DFT results

Q: What does RPBE give for V_AlV_Li in Al3Li in Pm-3m (remark: the same calculation in r2SCAN missed its lab check on diffusion in compounds; its lowest form is 2 × Li vacancy plus Li on Al's site)?
A: The defect formation energy (effective), E_f^eff, for the on-stoichiometry crystal at 300 °C is 1.39 eV.

Q: What does r2SCAN+rVV10 give for wurtzite AlN with Zn on 4.17% of the cation sites and Sn on 4.17% of the cation sites (stress-free, one quasi-random Al44Zn2Sn2N48 cell)?
A: The N effective coordination number is 3.9 and the average length of bonds to N is 1.899 Å.

Q: What does r2SCAN ΔSCF on HSE06 geometries give for an O atom (bonded to 2 Ga at 1.84 to 1.88 Å and 1 In at 2.07 Å; 4.5 Å from the defect's centre; 4.3 Å into the amorphous InGaZnO4 from the interface) at an O vacancy (charge +2; 6.5 Å into the amorphous InGaZnO4 from the interface) in a stack of amorphous HfO2 on an amorphous InGaZnO4 substrate (remark: atoms' shifts narrowly missed their lab check; one small model of the interface)?
A: The oxygen 1s binding energy minus its average over the interior of the amorphous InGaZnO4 lacking the defect is 0.54 eV.

Q: What does B3LYP-D4/C-PCM give for the aqueous cleavage of the In-O bond of In(OH)2(H2O)-OZn(OH)(H2O)2 (a cluster model of an oxide of In, Ga, Zn or Sn, such as IGZO or ITO) by H3PO4 (3 further explicit waters, etchant at 1 mol/L, a path on which the metal first binds the new group) (remark: this method missed its lab check; the metal has fewer neighbors than in many solids, so may react far more easily than its film; the metal may hold too few waters; ωB97M-V's barriers on metals are below measured ones; forms with a further bridge, which can be much lower, were left out)?
A: The Gibbs free energy increase at 25 °C between the two points that define the ωB97M-V barrier is 22.4 kJ/mol.

Q: What does r2SCAN give for the complex formed by the hydrogen interstitial and chlorine substituting for carbon in 4H-SiC (4H polytype, charge 0, Cs symmetry, local vibrational mode: the highest of 3, mainly a stretch of Si-H)?
A: The fractional contribution of the defect's hydrogen atom to the kinetic energy of the mode is 0.98 and the angle between the c axis and the displacement of the defect H atom is 0 degrees.

Task: estimate the rev-vdW-DF2 on r2SCAN+rVV10 geometries result for one H2O molecule in silicon-rich hydrogenated amorphous silicon nitride (SiN:H) with 13% H (modelled as Si52N56H16) (at one cell's lowest site, centred 2.13 Å from the nearest atom of the undisturbed glass, closest contact H to H 1.71 Å) (remark: not checked against measurements; the glass is a bond-switching model; for the intact gas, which may also react with the glass).
Answer: insertion energy (from the gas phase, negative when bound) -0.68 eV

Task: estimate the PBE0-D3(BJ)//ωB97X-D3(BJ) result for the gas-phase dissociative electron attachment e⁻ + SiFI2 → SiFI + I⁻ (remark: not checked against measurements).
Answer: thermochemical threshold at 0 K -1.34 eV

Q: What does HSE06 give for tungsten substituting for gallium in InGaZnO4 in P2/m (with its cations ordered, in its lowest form at each charge) (remark: not checked against measurements)?
A: The ε(3+/2+) − Ev is 2.23 eV, the linear pressure coefficient of ε(+3/+2) − E_VBM is -34 meV/GPa and the pressure coefficient of the (+3/+2) transition level relative to the conduction band, as depth below the CBM is 57 meV/GPa.

Q: What does PBEsol give for polar orthorhombic ZrO2 (space group 29) with cation-site In at 6.25% and compensating O vacancies on 1.56% of the O sublattice ((111) film at -2% biaxial strain, one quasi-random Zr30In2O63 cell) (remark: not checked against measurements)?
A: The unit-cell dimension a is 5.219 Å, the unit-cell edge b is 5.026 Å and the c-axis lattice parameter is 5.060 Å.

Q: What does B2GP-PLYP-D3(BJ)//ωB97X-D3(BJ) give for the electron-attachment-induced fragmentation of vapor-phase AlOI into AlI⁻ and neutral O (remark: not checked against measurements)?
A: The thermochemical threshold at 0 K is 4.07 eV.

Q: What does CCSD(T)//ωB97X-D3(BJ) give for gas-phase IrF3Cl fragmenting into IrF2Cl and atomic fluorine (remark: not checked against measurements)?
A: The BDE(0 K) is 3.41 eV.

Q: What does B2GP-PLYP-D3(BJ)//ωB97X-D3(BJ) give for the gas-phase electron-impact dissociative ionization e + Ge(OH)2 → Ge(OH)⁺ + OH + 2e (remark: not checked against measurements)?
A: The thermochemical threshold at 0 K is 11.35 eV.

Task: estimate the r2SCAN+rVV10 result for Cl/Ir(111) with 3.9 Cl atoms nm⁻² adsorbed on the originally clean surface (0.76 nm² cell).
Answer: number of back bonds broken in the simulation cell 0.0

Task: estimate the r2SCAN with HSE06 band edges result for lead substituting for zinc in Zn2SnO4 in P4122 (on the 4c site with 4 O neighbours at a mean 1.99 Å, with the pure elements as reservoirs) (remark: not checked against measurements).
Answer: formation energy ΔEf with the Fermi level at the center of the bandgap 1.59 eV and thermodynamically stable charge state at EF = E_VBM + Eg/2 1 e

Q: What does PBE0-D3(BJ) give for gaseous Al(nPr)3?
A: The permanent electric dipole moment is 0.15 D, the E(HOMO) is -6.85 eV, the calculated H-L gap is 6.48 eV, the E_ZPE is 733.2 kJ/mol, the molar entropy under standard conditions of pressure, 298 K is 501 J/(mol K) and the wavenumber of the strongest IR-active mode in the harmonic approximation is 3024 1/cm.

Q: What does HSE06 give for silicon substituting for indium in wurtzite InN (remark: a further charge may be stable; this method missed its lab check)?
A: The highest stable charge state is 1 e and the minimum stable charge state is 0.00 e.